Calculated properties

## CuPt-type GaAs0.5Sb0.5, (11-20) facet, 6.2 Å film
DFT-PBE results
remark: doubtful: it includes the strain energy of another functional's geometry
surface energy σ: 0.50 J m⁻²

## ordered AlP0.5As0.5 in #160, (11-20) facet, 6.0 Å film
SCAN results
remark: doubtful: it includes the strain energy of another functional's geometry
surface energy σ: 1.01 J m⁻²

## GaAl4P5 in I-4, Si substituting for P (next to 4 Al), 1 in 15
DFT-PBEsol results
unit cell dimension a: 8.685 Å
c: 5.457 Å
mean dopant-site bond length (CN = 4): 2.418 Å
change in cell volume per atom: 0.881 %

## ordered Si0.5Sn0.5 in #40, Si-site Ge (3-fold site), 1 in 16
DFT-PBE results
remark: doubtful: it includes the strain energy of another functional's geometry
substitution energy: -0.28 eV

## ordered Hf0.8Ti0.2N in #139, (110) facet, 4.5 Å film
DFT-r2SCAN results
remark: doubtful: it includes the strain energy of another functional's geometry
surface energy σ: 1.61 J m⁻²

## sodium lithium hydride NaLi2H3 in #164, (10-10) facet, 13.1 Å film
DFT-PBEsol results
separation of the film's two opposite outermost atomic planes: 12.24 Å
shortest interatomic contact: 1.716 Å

## orthorhombic germanium monoselenide, two-dimensional (2D) nanosheet, 2 layers
rev-vdW-DF2 results
remark: doubtful
cleavage energy: 0.48 J m⁻²

## calcium gallium nitride CaGaN in #129, N-site O, 1 in 8
DFT-PBEsol results
remark: doubtful: the k-mesh, or the interpolation on it, may be too coarse
average DOS within approximately ±0.4 eV of the Fermi level: 0.132 states/eV per atom

## ordered In0.5Ga0.5Se in #12, two-dimensional (2D) nanosheet, 2 layers
PBE+D3(BJ) results
mean NN distance: 2.577 Å
vertical distance between the top and bottom atoms: 8.241 Å
mean interlayer distance: 4.839 Å

## CaMoO4, (001) film, about 8 Å thick, with Se for the outermost O
DFT-PBEsol results
mean NN distance: 1.994 Å
vertical distance between the top and bottom atoms: 9.194 Å
distance from a substituent to the closest unsubstituted atom of the slab: 2.300 Å

## SnPtS2Se2 in P2/m
HSE06@PBE results
calculated maximum bandgap in the neighbourhood of the Fermi energy: 0.767 eV
calculated highest occupied to lowest unoccupied eigenvalue gap: 0.767 eV

## intermetallic Ir4Mn3Al in #229, Mn-site Ge, 1 in 12
DFT-PBE results
remark: doubtful: it includes the strain energy of another functional's geometry
substitution energy: -0.21 eV